Computed values

Calculations on the (0001) facet of ordered Rb1.5K0.5TeO3 (P-3) (against: Si) with band alignment (HSE06, as a correction to r²SCAN+rVV10) (remark: about 0.4 eV more on a face of like energy) yield an energy barrier for hole transfer from silicon at the most stable face with the HSE06 hybrid functional of -0.75 eV and a min(CBO, VBO) vs. Si (HSE06) of -0.75 eV.